{"compound": "Ti₄Si₂CN", "space_group": "P-3m1", "method": "PET-MAD-S 1.6 (machine-learned potential)", "elastic constant C44 [GPa]": 148.1, "Poisson's ratio (Hill)": 0.228, "longitudinal wave speed c_L in a polycrystal [km s⁻¹]": 8.125, "transverse sound velocity v_t of the polycrystalline aggregate [km s⁻¹]": 4.823, "Debye temperature from elastic constants [K]": 682.5}
{"compound": "V₃Ta₂HfC₆", "space_group": "P4mm", "method": "PBEsol", "average DOS within approximately ±0.4 eV of the Fermi level [states/eV per atom]": 0.510, "isotropic shear modulus μ (Hill approximation) [GPa]": 210.1, "Hill Young's modulus E_H [GPa]": 512.1, "elastic constant C11 [GPa]": 581.7, "elastic constant C12 [GPa]": 214.1, "elastic constant C13 [GPa]": 119.8}
{"compound": "AlCdPSe", "space_group": "R3m", "method": "GAM", "lowest q = 0 optical phonon frequency ν_opt (minus sign if imaginary) [cm⁻¹]": 68.21}
{"compound": "Cu₂NiCo₂La", "space_group": "Cccm", "method": "r2SCAN", "mean atomic volume [Å^3/atom]": 15}